First-principles data

ferroelectric orthorhombic HfO$_{2}$, complex of a Ti-for-Hf substitution and a Sr-for-Hf substitution (Ti$_{\mathrm{Hf}}$–Sr$_{\mathrm{Hf}}$), ground-state configuration in each charge state by r²SCAN (remark: the pair may not be bound; not checked against measurements) → defect relaxation volume in charge state -4 at E$_{F}$ = E$_{VBM}$ 19.7 Å³, V$_{rel}$ (q = -4, E$_{F}$ = CBM) 12.6 Å³
4H-SiC, complex of a P-for-Si substitution and a Cl-for-C substitution (P$_{\mathrm{Si}}$–Cl$_{\mathrm{C}}$), ground-state configuration in each charge state by r²SCAN (remark: not checked against measurements) → defect relaxation volume in charge state +2 at E$_{F}$ = E$_{VBM}$ 10.9 Å³, V$_{rel}$ (q = +2, E$_{F}$ = CBM) 11.6 Å³, rate of change of the formation energy with equibiaxial tensile strain in (001), charge +2, Fermi level at the top of the valence band -371 meV/%, rate of change of the formation energy with uniaxial-stress tensile strain along [100], q = +2, Fermi energy at the valence band edge, lowest value over orientations -169 meV/%, formation energy change per unit tensile strain under [100] uniaxial stress, highest value over orientations, q = +2, E$_{F}$ at the valence band maximum -106 meV/%